{"compound": "AgNaC2", "space_group": "No. 123", "method": "HSE06", "theoretical band gap [eV]": 1.92}
{"compound": "TiZrHfS6", "space_group": "No. 8", "method": "HSE06+D3(BJ)", "theoretical band gap [eV]": 1.31}
{"compound": "HgCd3Mg2Te6", "space_group": "No. 156", "method": "LDA", "formation energy [eV/atom]": -0.48}
{"compound": "TiNiCuAl", "space_group": "F-43m", "method": "r2SCAN", "lattice constant a [Å]": 5.911, "density [g/cm³]": 6.338, "mean distance to the nearest neighbour [Å]": 2.560}
{"compound": "ordered Cs0.5Rb0.5LiTe", "space_group": "No. 99", "system": "using the CsRbLi2Se2 cell parameters", "method": "PBEsol", "lowest optical phonon at the zone centre (negative if imaginary) [cm⁻¹]": 57.19, "mean electronic relative permittivity": 5.241, "long-wavelength refractive index (mean over directions)": 2.289, "birefringence (extraordinary less ordinary index)": -0.097}
{"compound": "YZrIn", "space_group": "P63/mmc", "method": "PET-OMat-S (machine-learned potential)", "volume [Å³/atom]": 25.4}
{"compound": "AlEuSr2", "space_group": "No. 99", "method": "SevenNet-0 (machine-learned potential)", "elastic constant C44 [GPa]": 8.07, "Poisson's ratio (Hill average)": 0.311, "longitudinal speed of sound in a polycrystal [km/s]": 2.752, "transverse speed of sound in a polycrystal [km/s]": 1.442, "elastic Debye temperature [K]": 139.7}
{"compound": "GaBAsSb", "space_group": "No. 25", "system": "1.5 GPa", "method": "LDA", "density of states within about 0.2 eV of the Fermi level [states/eV per atom]": 0.047}
{"compound": "ordered In0.4Al0.6As0.6P0.4", "space_group": "No. 160", "system": "4.5 GPa", "method": "PBEsol", "lowest optical phonon at the zone centre (negative if imaginary) [cm⁻¹]": 37.49, "mean electronic relative permittivity": 9.808, "long-wavelength refractive index (mean over directions)": 3.132, "birefringence (extraordinary less ordinary index)": 0.035}
{"compound": "MgZrCo4", "space_group": "F-43m", "method": "AM05", "volume [Å³/atom]": 12.8}
{"compound": "Sc2S3", "space_group": "No. 148", "method": "PBEsol", "static dielectric constant": 21.0}
{"compound": "ordered Sc2Zr0.5Ti0.5In3", "space_group": "No. 139", "method": "PET-OMat-S (machine-learned potential)", "remark": "without LO-TO splitting", "highest zone-center phonon frequency [cm-1]": 230}
{"compound": "In2Cu2IrPdZr2", "space_group": "No. 115", "method": "r2SCAN", "density of states within about 0.2 eV of the Fermi level [states/eV per atom]": 0.510}
{"compound": "Al3GaGd", "space_group": "No. 107", "method": "r2SCAN", "formation energy [eV/atom]": -0.36}
{"compound": "Au2AgAl", "space_group": "Cmmm", "method": "PET-OMAD-S (machine-learned potential)", "formation energy [eV/atom]": -0.21}
{"compound": "RuNi2Cu", "space_group": "P-6m2", "method": "HSE03", "volume [Å³/atom]": 11.7}